First-principles data

Q: What does r²SCAN give for the Σ3 (110) twist grain boundary in rock-salt TiN?
A: The shortest nitrogen-nitrogen distance is 2.81 Å, the nearest-neighbour N–Ti spacing (minimum) is 1.95 Å and the shortest titanium-titanium distance is 2.82 Å.

Task: estimate the r²SCAN result for the (11-28) twin boundary in WC-type TaN.
Answer: shortest distance between two nitrogen atoms 2.56 Å, shortest N···Ta contact 2.05 Å and shortest distance between two tantalum atoms 2.73 Å

Task: estimate the r²SCAN result for the Σ75 (7-51)[11-2] symmetric tilt grain boundary in rock-salt ZrN.
Answer: shortest nitrogen-nitrogen distance 2.84 Å, nearest-neighbour N–Zr spacing (minimum) 2.04 Å and shortest zirconium-zirconium distance 3.06 Å